[DFT-PBEsol] TaHf2C2 (R-3m): formation energy = -0.78 eV per atom